Computed values

When the reaction Y-O-H* + InMe3 → Y-O-InMe2* + CH4 (next cycle's ligand exchange; following O-H* + YCp3 → O-Y(C5H5)2* + CpH and then O-Y(C5H5)2* + H2O → O-Y(C5H5)(OH)* + CpH and then O-Y(C5H5)(OH)* + H2O → O-Y(OH)2* + CpH; the grafted Y is bonded to three O and one OH of the surface) on (101) surface of α-cristobalite SiO2 with 4.9 Q³ silanols per nm² (1.63 nm² cell) is calculated with HSE06-D3(BJ)//r²SCAN+rVV10 (remark: a surface group had already gained or lost an atom, unlike in the equation; the reference surface relaxed to a lower form; the starting fragment isn't quite the equation's), the lowest unoccupied level of the slab (after the step, with any gaseous product gone, relative to vacuum) is -1.61 eV. When the etch step (*Si)(*SiH)2Si• + COF2(g) → (*Si)(*SiH)2SiF + COF(g) (the dangling bond taking F from COF2) on Si(110) with a single hydrogen atom chemisorbed on each first-layer silicon atom (1.25 nm² cell) is calculated with HSE06-D3(BJ)//r²SCAN+rVV10 (remark: its k-points omit Γ, so the gap may be too wide), the lowest unoccupied level of the slab (after the step, with any gaseous product gone, relative to vacuum) is -3.18 eV.